(112̄0) Ti₄C₃Bi surface (space group R3̄m), thickness t = 7.9 Å; HSE06; workfunction: 3.64 eV
(0001) Ag₃Te surface (space group P6₃/mmc), thickness t = 4.7 Å; PBEsol; workfunction: 4.40 eV
La3Sb2S (space group P-3m1), (10-10) surface, 7.7 Å film; r2SCAN; calculated energy gap: 0.00 eV
(001) VOF surface (space group P4₁2₁2), thickness t = 6.1 Å; WC; density of states within about 0.2 eV of the Fermi energy: 0.454 states/eV per atom; near-EF spin polarization: 100 %; largest atomic spin magnetic moment: 1.902 μB